Calculated properties

With PBEsol on HSE06 geometries, we obtain for the complex formed by Ti substituting for Si and O substituting for C in 4H-silicon carbide (4H polytype, charge +1, spin 1/2, on the hexagonal site of C and the quasi-cubic site of Si, about Cs symmetry, nucleus: Si with 3 C at 1.83 to 1.86 Å and 1 O at 1.92 Å, 3.04 Å from the atom with the most spin) (remark: the isotropic part lacks core polarization) an isotropic ²⁹Si hyperfine parameter A_iso of -11.2 MHz and an anisotropic ²⁹Si hyperfine constant b (A∥ = a + 2b) of 0.49 MHz.

With r2SCAN on HSE06 geometries, we obtain for the complex formed by Ge substituting for Si and Ge substituting for Si in beta-silicon nitride in P63/m (charge -1, spin 1/2, about C1 symmetry, nucleus: Si with 4 N at 1.73 to 1.74 Å, 4.51 Å from the atom with the most spin) (remark: this charge is never the stable one; the isotropic part lacks core polarization) an isotropic ²⁹Si hyperfine parameter A_iso of -20.8 MHz and an anisotropic ²⁹Si hyperfine constant b (A∥ = a + 2b) of -0.96 MHz.

With DD-PBE0 on HSE06 geometries, we obtain for the complex formed by a substitutional Te dopant and a substitutional Ge dopant in silicon (charge +1, spin 1/2, about C3v symmetry, nucleus: Si with 3 Si at 2.33 to 2.34 Å and 1 Te at 2.64 Å, 4.39 Å from the atom with the most spin, mean of 3 alike) (remark: probably depends on the cell's size; sensitive to the k-mesh; the isotropic part lacks core polarization) an isotropic ²⁹Si hyperfine parameter A_iso of -7.22 MHz and an anisotropic ²⁹Si hyperfine constant b (A∥ = a + 2b) of -8.55 MHz.

Calculations on the complex formed by Si substituting for Al and Si substituting for Al in alpha-aluminum oxide in R-3c (charge -1, spin 1/2, about C3 symmetry, nucleus: Si with 3 O at 1.79 Å and 1 Si at 2.15 Å, part of the defect and with the most spin) with HSE06 (remark: this charge is never the stable one; the isotropic part lacks core polarization) yield an isotropic ²⁹Si hyperfine parameter A_iso of -1333 MHz and an anisotropic ²⁹Si hyperfine constant b (A∥ = a + 2b) of -57.6 MHz.

Calculations on Tc substituting for Si in zinc-blende SiGe (an ordered alloy, charge 0, spin 1/2, about D2d symmetry, nucleus: Si with 4 Ge at 2.40 to 2.41 Å, 3.93 Å from the atom with the most spin, mean of 4 alike) with DD-PBE0 on HSE06 geometries (remark: the isotropic part lacks core polarization) yield an isotropic ²⁹Si hyperfine parameter A_iso of -26.5 MHz and an anisotropic ²⁹Si hyperfine constant b (A∥ = a + 2b) of -2.84 MHz.

Calculations on Co on Hf's site in HfSiO4 in I41/amd (charge -3, spin 1, about C2v symmetry, nucleus: Si with 4 O at 1.59 to 1.64 Å, 3.77 Å from the atom with the most spin, mean of 2 alike) with PBEsol on HSE06 geometries (remark: the isotropic part lacks core polarization) yield an isotropic ²⁹Si hyperfine parameter A_iso of -1.44 MHz and an anisotropic ²⁹Si hyperfine constant b (A∥ = a + 2b) of -0.37 MHz.

With r2SCAN on HSE06 geometries, we obtain for the complex formed by a N-site vacancy and Si substituting for Al in aluminum nitride (charge +1, spin 1/2, about Cs symmetry, nucleus: Si with 3 N at 1.79 to 1.80 Å, part of the defect and with the most spin) (remark: the isotropic part lacks core polarization) an isotropic ²⁹Si hyperfine parameter A_iso of -712 MHz and an anisotropic ²⁹Si hyperfine constant b (A∥ = a + 2b) of -40.0 MHz.

With r2SCAN on HSE06 geometries, we obtain for C on Si's site next to Zr on Si's site in alpha-quartz SiO2 in P3221 (charge +1, spin 1/2, about C1 symmetry, nucleus: Si with 4 O at 1.60 to 1.63 Å, 3.4 Å from the atom with the most spin) (remark: the isotropic part lacks core polarization) an isotropic ²⁹Si hyperfine parameter A_iso of 2.08 MHz and an anisotropic ²⁹Si hyperfine constant b (A∥ = a + 2b) of -0.54 MHz.

With PBEsol on HSE06 geometries, we obtain for Ni on Si's site in Si2N2O in Cmc21 (charge -1, spin 3/2, about C1 symmetry, nucleus: Si with 1 O at 1.59 Å and 3 N at 1.73 to 1.74 Å, 3.15 Å from the atom with the most spin) (remark: the isotropic part lacks core polarization) an isotropic ²⁹Si hyperfine parameter A_iso of -6.32 MHz and an anisotropic ²⁹Si hyperfine constant b (A∥ = a + 2b) of -1.03 MHz.

With HSE06, we obtain for the complex formed by interstitial H and Si substituting for La in hexagonal lanthana in P-3m1 (charge +1, spin 1/2, about C1 symmetry, nucleus: Si with 4 O at 1.64 to 1.67 Å, part of the defect, 4.07 Å from the atom with the most spin) (remark: this charge is never the stable one; probably depends on the cell's size; the isotropic part lacks core polarization) an isotropic ²⁹Si hyperfine parameter A_iso of -13.4 MHz and an anisotropic ²⁹Si hyperfine constant b (A∥ = a + 2b) of -0.28 MHz.